Computed values

| compound | space group | case | functional | calculated lowest direct bandgap [eV] | expt. |
|---|---|---|---|---|---|
| Ga10P8SbAs | Pm | - | r²SCAN | 0.703 | - |
| WMoTe4 | - | atomically thin sheet | HSE06@PBE | 1.554 | - |
| trigonal PbZnS2 | P3m1 | - | HSE06 | 2.236 | - |
| brownmillerite-type Sr2In2O5 | - | - | HSE06 | 2.299 | - |
| LaYO3 | P3m1 | - | PBEsol0 | 6.656 | - |
| Zn3SiO5 | P4/nmm | +1% biaxial strain in the (001) plane | mBJ | 3.597 | - |
| rhombohedral GeSb2S2Te2 | R3m | ε_biax = +3% in the (0001) plane | HSE06 | 0.737 | - |
| wurtzite AlP | P63mc | - | GW (G0W0 from PBE) | 3.305 | AlP (zincblende, F-43m): smallest direct gap = 3.62 eV (300 K, excitonic gap, photoluminescence) |
| rhombohedral Li2TaNbO6 | R-3 | [1-100] axis strained uniaxially by +1.6% | HSE06@PBE | 4.792 | - |
| monoclinic Mo4SSe5Te2 | Pm | [010] axis strained uniaxially by -0.75% | PBE+D3(BJ) | 0.985 | - |
| orthorhombic Hf3ZrO8 | Amm2 | [001] axis strained uniaxially by +2% | HSE06@PBE | 6.511 | - |
| monoclinic GeSi2 | Cm | - | mBJ | 1.153 | - |
| cubic SrF2 | Fm-3m | +1% biaxial strain in (110), no Poisson relaxation | HSEsol | 8.963 | - |
| trigonal W4S3Se5 | P3m1 | ε_biax = -3% in the (0001) plane | HSE06@PBE | 2.044 | - |
| tetragonal NaInRe2O8 | I-4 | at the lattice parameters of NaAuRe2O8 | r²SCAN | 0.963 | - |
| orthorhombic GeHf2O6 | C222 | ε_biax = +1% in the (100) plane | PBE | 4.386 | - |